DFT results

## LaZrNbN3 (100) (P2_1/m), d_slab = 11.2 Å
WC results
work function: 2.6 eV

## FePtPd2 (P4/mmm), neutral Pd-on-Fe antisite defect, 32-atom supercell
DFT (PBEsol) results
density of states within about 0.4 eV of the Fermi level: 0.992 states/eV per atom
spin polarisation near the Fermi level: -31.54 %
net spin moment of the cell: 30.18 μB
largest spin moment on one atom: 3.311 μB

## Cr4Fe (C2/m)
DFT (r2SCAN) results
remark: doubtful
volume: 11 Å³ per atom

## Y2FeCo3 (10-10) (P6_3/mmc), d_slab = 8.8 Å
PBEsol+DMFT results
largest lasting moment of a d shell in the paramagnet: 1.681 μB
largest instantaneous moment of a d shell: 2.299 μB
mass enhancement of the quasiparticles: 2.412

## SrPt3Si2 (P6/mmm), substitutional Sb on the Si site, doped with 5.56% antimony
hybrid DFT (HSE06) results
density of states within about 0.4 eV of the Fermi level: 0.371 states/eV per atom

## NiTi2O5 (Cmcm), substitutional P on the O site (next to 1 Ni and 3 Ti), sublattice concentration 1/30
PBEsol+DMFT results
largest lasting moment of a d shell in the paramagnet: 1.856 μB
largest instantaneous moment of a d shell: 1.899 μB

## CuSnSbSe3 (P2_1/m), neutral Sb-on-Se antisite defect (next to 3 Cu), 24-atom host supercell, chemical potentials taken from the elemental phases
DFT (PBEsol) results
formation energy: 1.2 eV

## La2CuSi (R3m), neutral Si self-interstitial, 32-atom supercell
DFT (r2SCAN) results
density of states within about 0.4 eV of the Fermi level: 0.683 states/eV per atom